Calculated properties

r²SCAN with semicore states run on amorphous In-Ga oxide (In:Ga = 1:2), O atom (bonded to 3 Ga at 1.84 to 1.96 Å), defect-free, quenched sample 6 (remark: such values missed their lab check; a learned potential made the glass) finished: ¹⁷O NMR quadrupolar coupling parameter C_Q = 6.04 MHz
DFT (r2SCAN) run on amorphous oxide of In and Zn in the atomic ratio 1:2, O atom (bonded to 2 In and 2 Zn; 2.48 Å from the defect) at an O vacancy holding one H (charge -1; as H on metal; the missing O was bonded to 1 In and 3 Zn; nearest metals Zn at 1.9 Å, Zn at 2.1 Å, In at 2.3 Å, Zn at 2.4 Å and Zn at 2.8 Å) (remark: such values missed their lab check; a learned potential made the glass; it may ionize in a larger cell; metals trap two of the electrons, and in HSE06 such forms are almost never as stable as charge +1; the sign means little, as η is near 1) finished: ¹⁷O NMR quadrupolar coupling parameter C_Q = 1.92 MHz, quadrupole asymmetry parameter η = 0.96
DFT (r2SCAN) run on amorphous InGaZnO_x (In/Ga/Zn molar ratio 2/3/1), O atom (bonded to 3 In and 1 Ga; 2.51 Å from the defect) at an O vacancy holding two H (charge +2; as one H on metal and a hydroxyl; the missing O was bonded to 1 In and 2 Ga; nearest metals Ga at 1.9 Å, In at 2.1 Å, Ga at 2.5 Å, In at 3.1 Å and Ga at 3.5 Å) (remark: such values missed their lab check; a learned potential made the glass) finished: ¹⁷O NMR quadrupolar coupling parameter C_Q = -1.62 MHz, quadrupole asymmetry parameter η = 0.37
LAK on r²SCAN geometries run on amorphous InGaZnO_x (In/Ga/Zn molar ratio 3/1/1), O atom (neighbours Zn at 1.96 Å (which has 4 O), Zn at 1.96 Å (4 O), Zn at 1.98 Å (4 O), In at 2.14 Å (6 O); 2.92 Å from the defect) at an O vacancy holding one H (charge -1; as H on metal; the missing O was bonded to 2 In and 2 Zn; nearest metals Zn at 1.7 Å, Zn at 1.9 Å, In at 2.4 Å, Zn at 2.5 Å and Ga at 3.2 Å) (remark: such values missed their lab check; a learned potential made the glass; it may ionize in a larger cell; metals trap two of the electrons, and in HSE06 such forms are almost never as stable as charge +1; includes a lasting rearrangement of the glass) finished: ¹⁷O NMR quadrupolar coupling parameter C_Q = 2.85 MHz, quadrupole asymmetry parameter η = 0.18
LAK on r²SCAN geometries run on amorphous oxide of In and Zn in the atomic ratio 2:1, O atom (bonded to 3 In and 1 Zn at 1.98 to 2.30 Å) (the higher in coupling of 2 such), defect-free quenched configuration #6 (remark: such values missed their lab check; a learned potential made the glass) finished: ¹⁷O NMR quadrupolar coupling parameter C_Q = 1.91 MHz
LAK on r²SCAN geometries run on amorphous InGaZnO_x (In/Ga/Zn molar ratio 1/3/6), O atom (bonded to 1 Ga and 3 Zn at 1.83 to 2.41 Å), defect-free quenched configuration #6 (remark: such values missed their lab check; a learned potential made the glass) finished: ¹⁷O NMR quadrupolar coupling parameter C_Q = 2.72 MHz
HSE06 on r²SCAN geometries run on amorphous oxide of Ga and Zn in the atomic ratio 1:5, O atom (bonded to 4 Zn; 1.91 Å from the defect) at interstitial H (charge +1; as a hydroxyl; nearest metals Zn at 2.4 Å, Zn at 2.5 Å, Zn at 2.6 Å, Zn at 2.8 Å and Zn at 2.8 Å) (remark: such values missed their lab check; a learned potential made the glass) finished: ¹⁷O NMR quadrupolar coupling parameter C_Q = 4.36 MHz
DFT (r2SCAN) run on amorphous Ga-Zn oxide (Ga:Zn = 1:1), O atom (bonded to 2 Ga and 1 Zn; 3.21 Å from the defect) at an O vacancy (charge +2; the missing O was bonded to 2 Ga and 1 Zn; nearest metals Ga at 2.7 Å, Ga at 3.2 Å, Ga at 3.3 Å, Zn at 3.4 Å and Ga at 3.5 Å) (remark: such values missed their lab check; a learned potential made the glass; includes a lasting rearrangement of the glass; the sign means little, as η is near 1) finished: ¹⁷O NMR quadrupolar coupling parameter C_Q = -5.00 MHz, quadrupole asymmetry parameter η = 0.97
DFT (r2SCAN) run on amorphous In-Ga-Zn oxide (In:Ga:Zn = 1:4:1), O atom (bonded to 1 In, 1 Ga and 1 Zn; 3.45 Å from the defect) at an O vacancy holding two H (charge +2; as one H on metal and a hydroxyl; the missing O was bonded to 1 In, 1 Ga and 1 Zn; nearest metals Ga at 2.1 Å, Zn at 2.2 Å, In at 2.7 Å, Ga at 2.8 Å and Zn at 3.1 Å) (remark: such values missed their lab check; a learned potential made the glass) finished: ¹⁷O NMR quadrupolar coupling parameter C_Q = 5.44 MHz, quadrupole asymmetry parameter η = 0.88
LAK on r²SCAN geometries run on amorphous oxide of Ga and Zn in the atomic ratio 5:1, O atom (bonded to 3 Ga and 1 Zn; 3.23 Å from the defect) at interstitial H (charge +1; as a hydroxyl; nearest metals Ga at 2.3 Å, Ga at 2.8 Å, Ga at 2.9 Å, Zn at 2.9 Å and Ga at 3.1 Å) (remark: such values missed their lab check; a learned potential made the glass) finished: ¹⁷O NMR quadrupolar coupling parameter C_Q = -2.24 MHz
LAK on r²SCAN geometries run on amorphous In-Ga-Zn oxide (In:Ga:Zn = 1:3:2), O atom (bonded to 2 Ga; 3.28 Å from the defect) at an O vacancy holding one H (charge +1; as H on metal; the missing O was bonded to 2 In and 1 Ga; nearest metals In at 1.9 Å, In at 2.1 Å, Ga at 2.8 Å, Zn at 3.3 Å and Ga at 3.4 Å) (remark: such values missed their lab check; a learned potential made the glass) finished: ¹⁷O NMR quadrupolar coupling parameter C_Q = -4.77 MHz
DFT (r2SCAN) run on amorphous oxide of In and Ga in the atomic ratio 2:1, O atom (bonded to 2 In and 1 Ga; 3.13 Å from the defect) at an O vacancy (charge +2; the missing O was bonded to 2 In and 2 Ga; nearest metals In at 2.1 Å, Ga at 2.2 Å, In at 2.2 Å, Ga at 2.5 Å and Ga at 3.7 Å) (remark: such values missed their lab check; a learned potential made the glass) finished: ¹⁷O NMR quadrupolar coupling parameter C_Q = 5.65 MHz, quadrupole asymmetry parameter η = 0.72